{"compound": "amorphous Si73Y27 oxynitride with 34% N", "method": "r²SCAN with HSE06's shift", "remark": "a learned potential made the glass", "theoretical Tauc gap [eV]": 4.991, "refractive index at 633 nm": 1.836}
{"compound": "amorphous Ta55Al30Hf15 oxide", "method": "r²SCAN with HSE06's shift", "remark": "a learned potential made the glass", "theoretical Tauc gap [eV]": 4.775, "refractive index at 633 nm": 2.032}
{"compound": "non-crystalline Te35Ge31Ga24Sb10", "method": "r²SCAN with HSE06's shift", "remark": "a learned potential made the glass; this method failed a lab check: Tauc gap, between like materials", "theoretical Tauc gap [eV]": 0.514}
{"compound": "non-crystalline HfO2-TiO2-Al2O3 (molar ratio 80.4:13.8:5.8)", "method": "r²SCAN with HSE06's shift", "remark": "a learned potential made the glass", "theoretical Tauc gap [eV]": 4.376, "refractive index at 633 nm": 2.091}
{"compound": "amorphous Si79Al21 oxynitride with 13% N", "method": "r²SCAN with HSE06's shift", "remark": "a learned potential made the glass", "theoretical Tauc gap [eV]": 6.327, "refractive index at 633 nm": 1.594}
{"compound": "non-crystalline Ge41Se38As21", "method": "r²SCAN with HSE06's shift", "remark": "a learned potential made the glass; this method failed a lab check: Tauc gap, between like materials", "theoretical Tauc gap [eV]": 0.897}
{"compound": "non-crystalline HfO2–Al2O3–La2O3 (80.2 mol% HfO2, 10.8 mol% Al2O3, 9 mol% La2O3)", "method": "r²SCAN with HSE06's shift", "remark": "a learned potential made the glass", "theoretical Tauc gap [eV]": 5.620, "refractive index at 633 nm": 2.025}
{"compound": "non-crystalline Hf0.9Mg0.1O1.5N0.27", "method": "r²SCAN with HSE06's shift", "remark": "a learned potential made the glass", "theoretical Tauc gap [eV]": 4.172, "refractive index at 633 nm": 2.174}
{"compound": "amorphous Ge14As8Se78", "method": "r²SCAN with HSE06's shift", "remark": "a learned potential made the glass; this method failed a lab check: Tauc gap, between like materials", "theoretical Tauc gap [eV]": 1.634}
{"compound": "non-crystalline B2O3–SiO2–Al2O3–ZnO (39.4 mol% B2O3, 33.3 mol% SiO2, 12.1 mol% Al2O3, 15.2 mol% ZnO)", "method": "r²SCAN with HSE06's shift", "remark": "a learned potential made the glass", "theoretical Tauc gap [eV]": 6.044, "refractive index at 633 nm": 1.527}
{"compound": "non-crystalline Hf0.76Al0.13La0.11O1.06N0.55", "method": "r²SCAN with HSE06's shift", "remark": "a learned potential made the glass", "theoretical Tauc gap [eV]": 3.592, "refractive index at 633 nm": 2.290}
{"compound": "non-crystalline HfO2-MgO (molar ratio 94:6)", "method": "r²SCAN with HSE06's shift", "remark": "a learned potential made the glass", "theoretical Tauc gap [eV]": 5.511, "refractive index at 633 nm": 2.077}
{"compound": "non-crystalline Zr0.51Si0.36Y0.13O0.85N0.72", "method": "r²SCAN with HSE06's shift", "remark": "a learned potential made the glass", "theoretical Tauc gap [eV]": 3.582, "refractive index at 633 nm": 2.282}
{"compound": "non-crystalline TiO2–Bi2O3–Ga2O3 (70.1 mol% TiO2, 19.5 mol% Bi2O3, 10.4 mol% Ga2O3)", "method": "r²SCAN with HSE06's shift", "remark": "a learned potential made the glass", "theoretical Tauc gap [eV]": 3.733, "refractive index at 633 nm": 2.350}
{"compound": "non-crystalline B0.66Zr0.16Al0.13Si0.05O0.84N0.51", "method": "r²SCAN with HSE06's shift", "remark": "a learned potential made the glass", "theoretical Tauc gap [eV]": 4.069, "refractive index at 633 nm": 1.833}
{"compound": "non-crystalline Sb42S23Ge18Te17", "method": "r²SCAN with HSE06's shift", "remark": "a learned potential made the glass; this method failed a lab check: Tauc gap, between like materials", "theoretical Tauc gap [eV]": 0.441}
{"compound": "non-crystalline HfO2-BaO (molar ratio 90:10)", "method": "r²SCAN with HSE06's shift", "remark": "a learned potential made the glass", "theoretical Tauc gap [eV]": 5.522, "refractive index at 633 nm": 2.027}
{"compound": "non-crystalline SnO2–Al2O3–In2O3 (81.7 mol% SnO2, 11.2 mol% Al2O3, 7.1 mol% In2O3)", "method": "r²SCAN with HSE06's shift", "remark": "a learned potential made the glass", "theoretical Tauc gap [eV]": 2.488, "refractive index at 633 nm": 2.020}
{"compound": "amorphous Al69Hf31 oxide", "method": "r²SCAN with HSE06's shift", "remark": "a learned potential made the glass", "theoretical Tauc gap [eV]": 5.872, "refractive index at 633 nm": 1.840}
{"compound": "amorphous Ta62Hf20Ba18 oxide", "method": "r²SCAN with HSE06's shift", "remark": "a learned potential made the glass", "theoretical Tauc gap [eV]": 4.876, "refractive index at 633 nm": 2.015}
{"compound": "non-crystalline S71As29", "method": "r²SCAN with HSE06's shift", "remark": "a learned potential made the glass; this method failed a lab check: Tauc gap, between like materials", "theoretical Tauc gap [eV]": 2.203}
{"compound": "non-crystalline SnO2-ZnO-In2O3 (20.7 mol% ZnO and 8.7 mol% In2O3, balance SnO2)", "method": "r²SCAN with HSE06's shift", "remark": "a learned potential made the glass", "theoretical Tauc gap [eV]": 2.167, "refractive index at 633 nm": 2.078}
{"compound": "non-crystalline SiO2–BaO (66 mol% SiO2, 34 mol% BaO)", "method": "r²SCAN with HSE06's shift", "remark": "a learned potential made the glass", "theoretical Tauc gap [eV]": 6.232, "refractive index at 633 nm": 1.624}
{"compound": "non-crystalline Ge42Se31Te19P8", "method": "r²SCAN with HSE06's shift", "remark": "a learned potential made the glass; this method failed a lab check: Tauc gap, between like materials", "theoretical Tauc gap [eV]": 0.595}